Formula, System, Theory, Remark, Result
polar orthorhombic (Pca21) ZrO2 with Y on 6.25% of the cation sites and compensating vacancies on 1.56% of the O sites, "(001) film at +1% biaxial strain, one quasi-random Zr30Y2O63 cell, uniform polarization reversal with oxygen crossing the cation planes, through Pbcm", r2SCAN, not checked against measurements, "switching barrier 151.9 meV per formula unit; energy of the reversed state relative to the start, with the dopants left in place 2.9 meV per formula unit; spontaneous polarization (half the charge switched along c) 69.3 μC/cm²"
w-AlN, "stress-free, lowest unconstrained path found for polarization reversal in 48 formula units", LDA, not checked against measurements, switching barrier 96.0 meV per formula unit